Simulation summary

formula  space group  system  theory  remark  result
In3GaSb4  I-42m, No. 121  -1% uniaxial strain along [110]  DFT-PBEsol  -  elastic strain energy 0.595 meV atom⁻¹; σ (uniaxial, tension positive) -0.590 GPa
BaSrGeAs2  P2_1, No. 4  -0.75% biaxial strain in the (001) plane  MACE-MPA-0 (machine-learned potential)  -  elastic strain energy 0.813 meV atom⁻¹; average of the two in-plane principal stresses (tension taken as positive) -0.578 GPa
CH7P7O4  Pc, No. 7  +2% biaxial strain in the (100) plane  PET-OMat-S+D3(BJ) (machine-learned potential)  -  elastic strain energy 0.957 meV atom⁻¹; average of the two in-plane principal stresses (tension taken as positive) 0.460 GPa
tetradymite-type Sb2SeTe2  R-3m  -3% biaxial strain in the (11-20) plane  SCAN+rVV10  -  elastic strain energy 13.27 meV atom⁻¹; average of the two in-plane principal stresses (tension taken as positive) -2.425 GPa
TiAu4  I4/m, No. 87  -2% biaxial strain in the (001) plane  HSEsol  -  elastic strain energy 5.178 meV atom⁻¹; average of the two in-plane principal stresses (tension taken as positive) -2.673 GPa
TaIr2  Cmmm, No. 65  -3% uniaxial strain along [100]  PET-OMat-S (machine-learned potential)  -  elastic strain energy 12.72 meV atom⁻¹; σ (uniaxial, tension positive) -8.803 GPa
Ta2SnO6  C2/c  +1% uniaxial strain along [010]  DFT-PBEsol  -  elastic strain energy 0.563 meV atom⁻¹; σ (uniaxial, tension positive) 1.415 GPa
TaSSe  -  2D slab, +3% uniaxial strain along a shortest lattice vector  PET-OMat-S (machine-learned potential)  -  elastic strain energy 5.950 meV atom⁻¹; uniaxial stress (tension positive) 1.911 N/m
Ti3Fe2Pd  P4/mmm  +3% biaxial strain in the (001) plane, other dimensions held  DFT (r2SCAN)  doubtful  elastic strain energy 28.37 meV atom⁻¹
SrHg2InBi  C2/m  -1% biaxial strain in the (010) plane  vdW-DF  -  elastic strain energy 0.924 meV atom⁻¹; average of the two in-plane principal stresses (tension taken as positive) -0.522 GPa
A15 Mo3Si  -  -4.5% uniaxial strain along [001], other dimensions held  PET-OMAD-S (machine-learned potential)  -  elastic strain energy 50.11 meV atom⁻¹; σ (uniaxial, tension positive) -26.64 GPa
In3GaAs2Sb2  Amm2, No. 38  -1% biaxial strain in the (010) plane  PET-OMat-S (machine-learned potential)  -  elastic strain energy 1.814 meV atom⁻¹; average of the two in-plane principal stresses (tension taken as positive) -0.922 GPa
tetradymite-type Bi2Te2Se  R-3m  +1.5% uniaxial strain along [11-20]  PET-MAD-S 1.6+D3(BJ) (machine-learned potential)  -  elastic strain energy 1.004 meV atom⁻¹; σ (uniaxial, tension positive) 0.648 GPa
C6Br4O6Ru2  C2/m, No. 12  +3.6% shear strain between [100] and [010]  r²SCAN+rVV10  -  elastic strain energy 0.420 meV atom⁻¹; shearing stress 0.199 GPa
SnCd3STe3  P3m1, No. 156  +1.6% biaxial strain in the (11-20) plane, other dimensions held  DFT (r2SCAN)  -  elastic strain energy 3.563 meV atom⁻¹; average of the two in-plane principal stresses (tension taken as positive) 1.173 GPa
SrCaF4  P4/mmm, No. 123  -3% biaxial strain in the (001) plane, other dimensions held  PET-OMAD-S (machine-learned potential)  -  elastic strain energy 16.15 meV atom⁻¹; average of the two in-plane principal stresses (tension taken as positive) -6.358 GPa
La5As4Bi  I4/mmm, No. 139  -3% uniaxial strain along [110], other dimensions held  SevenNet-0 (machine-learned potential)  -  elastic strain energy 11.96 meV atom⁻¹; σ (uniaxial, tension positive) -4.351 GPa
RbTiBr3  P63/mmc  -1.6% biaxial strain in the (11-20) plane  PET-OMat-S (machine-learned potential)  -  elastic strain energy 1.577 meV atom⁻¹; average of the two in-plane principal stresses (tension taken as positive) -0.463 GPa
PdNiIn2Bi  P3m1, No. 156  +1.5% biaxial strain in the (10-10) plane  DFT-PBEsol  doubtful  elastic strain energy 1.825 meV atom⁻¹
KInS2  Pna2_1, No. 33  +2% biaxial strain in the (100) plane  PET-OMAD-S+D3(BJ) (machine-learned potential)  -  elastic strain energy 4.378 meV atom⁻¹; average of the two in-plane principal stresses (tension taken as positive) 1.296 GPa
V5Se4  I4/m, No. 87  +1.5% biaxial strain in the (001) plane  PET-MAD-S 1.6 (machine-learned potential)  -  elastic strain energy 4.561 meV atom⁻¹; average of the two in-plane principal stresses (tension taken as positive) 3.063 GPa
Hf2WS2Se4  P3m1, No. 156  -1.2% uniaxial strain along [1-100]  r²SCAN+rVV10  -  elastic strain energy 1.435 meV atom⁻¹; σ (uniaxial, tension positive) -1.597 GPa
2H-MoTe2  P63/mmc  +6.75% shear strain between [1-100] and [0001]  rVV10  -  elastic strain energy 5.234 meV atom⁻¹; shearing stress 0.699 GPa
Zn3P2O8  P-1, No. 2  -0.75% uniaxial strain along [010]  MACE-MPA-0 (machine-learned potential)  -  elastic strain energy 0.156 meV atom⁻¹; σ (uniaxial, tension positive) -0.564 GPa
MnCoBi3  Cmmm, No. 65  +3.6% shear strain between [001] and [010]  PET-OMat-S (machine-learned potential)  -  elastic strain energy 0.465 meV atom⁻¹; shearing stress 0.168 GPa
A7 Sb  -  +1.5% shear strain between [11-20] and [0001]  HSE06+D3(BJ)  -  elastic strain energy 0.854 meV atom⁻¹; shearing stress 0.790 GPa
antiperovskite Sr3SnO  Pm-3m  -3% biaxial strain in the (001) plane, other dimensions held  MACE-MPA-0 (machine-learned potential)  -  elastic strain energy 19.18 meV atom⁻¹; average of the two in-plane principal stresses (tension taken as positive) -4.042 GPa
WC-type ZrTe  -  -3% uniaxial strain along [1-100]  PET-MAD-S 1.6 (machine-learned potential)  -  elastic strain energy 6.741 meV atom⁻¹; σ (uniaxial, tension positive) -3.042 GPa
Ti4RuAu  P4/mmm, No. 123  +3.6% uniaxial strain along [001], other dimensions held  DFT (r2SCAN)  doubtful  elastic strain energy 11.05 meV atom⁻¹
corundum-type In2S3  -  +0.5% uniaxial strain along [11-20]  PET-OMAD-S (machine-learned potential)  -  elastic strain energy 0.131 meV atom⁻¹; σ (uniaxial, tension positive) 0.383 GPa
WS3  Pm-3m  +1% uniaxial strain along [111], other dimensions held  GFN1-xTB (tight binding)  -  elastic strain energy 1.202 meV atom⁻¹; σ (uniaxial, tension positive) 1.434 GPa
alpha-nitrogen (N)  -  +0.75% shear strain between [001] and [110]  PET-MAD-S 1.6+D3(BJ) (machine-learned potential)  -  elastic strain energy -0.688 meV atom⁻¹; shearing stress 0.002 GPa